First-principles data

MgPdTe [F-43m] by the relaxation of a second structure type (r²SCAN) -> computed Kohn–Sham gap of the PbFCl-type polymorph relative to the original structure 0.00 eV, volume change on transformation to the PbFCl-type structure -3.1 %
half-Heusler ScNiBi [F-43m, #216] by the relaxation of a second structure type (r²SCAN) -> computed Kohn–Sham gap of the PbFCl-type polymorph relative to the original structure -0.26 eV, volume change on transformation to the PbFCl-type structure 0.00 %